First-principles data

O interstitial in amorphous In-Ga-O (In:Ga = 1:5), at a site where it rests at charge 0 as a peroxide ion, with O bonded to Ga at 1.96 Å, Ga at 1.98 Å, and O bonded to In at 2.06 Å, In at 2.26 Å | HSE (remark: a learned potential made the glass; not checked against measurements, and a related check on crystals missed; the RPA puts such levels lower in energy; one site in one model) | charge-state transition level (2−/0) under the CBM 1.40 eV
isolated Sc⁰–Ba⁰ atom pair, lowest-energy spin-unrestricted solution found | scalar-relativistic r2SCAN | ⟨S²⟩(R = 0.6 Å) 3.76 | ⟨S²⟩(R = 0.7 Å) 0.75 | ⟨S²⟩(R = 0.8 Å) 0.75 | ⟨S²⟩(R = 0.9 Å) 0.76 | ⟨S²⟩(R = 1 Å) 3.76 | ⟨S²⟩(R = 1.1 Å) 3.76
organosilicate glass (SiCOH) with CH2 as a quarter of its bridges (modelled as Si32C16O48H32), reaction Si-C + HF → Si-F + H-C of one molecule with one Si-C bond, mean over 3 typical bonds | PBE0-D3(BJ) on r2SCAN+rVV10 geometries (remark: the same calculation in r2SCAN+rVV10 missed its lab check on reaction energies; the glass is a bond-switching model) | energy of the product minus that of the free molecule plus the empty glass -0.56 eV
theta-Al2O3 (C2/m), F on O's site next to interstitial H, in its lowest form at each charge | DD-r2SCAN (remark: not checked against measurements) | defect relaxation volume in charge state -2 at EF = E_VBM 10.5 Å3 | V_rel (q = -2, EF = CBM) -4.0 Å3 | biaxial strain coefficient of the formation energy ((001) plane, tensile strain positive) in charge state -2, Fermi energy at the valence-band maximum -193 meV/% | formation energy strain slope, uniaxial tension ∥ [100], q = -2, EF − E_VBM = 0 -70 meV/%